Calculated properties

| compound | system | theory | remark | shortest adsorbate-to-substrate C–Si bond distance [Å] | longest C–C bond in the adsorbed species [Å] |
|---|---|---|---|---|---|
| adsorbed CH3C(CH2)CH3 on tetragonal WSi2(112) (Si termination, 7.2 N/nm² preadsorbed) | lateral cell area: 1.24 nm² | rev-vdW-DF2 | the surface itself rearranges | 1.94 | 1.56 |